Simulation summary

When a surface Al atom (bonded to H and 3 N; 0.1 Å below the adsorbate-free surface's top heavy atom) beside intact adsorbed SiH3(NMe2) on bare AlN (10$\bar{1}$0) substrate (at a coverage of 1.08/nm²) is calculated with r2SCAN+rVV10 (remark: at best metastable, as a reacted form is lower), the Al-H bond distance is 1.66 Å, the shortest Al–N bond length is 1.79 Å and the length of the longest aluminum–nitrogen bond is 1.88 Å.